Calculated properties

rev-vdW-DF2 run on supported Cu_4 cluster on bare InP(110), most stable configuration found, no reaction with the surface (remark: the same calculation in r2SCAN+rVV10 missed its lab check; an atom lies within the surface; includes a change of depth between the clusters; rests on an intact structure that is metastable against reacting with the surface) finished: fragmentation energy into adsorbed clusters of 2 and 2 atoms = 0.27 eV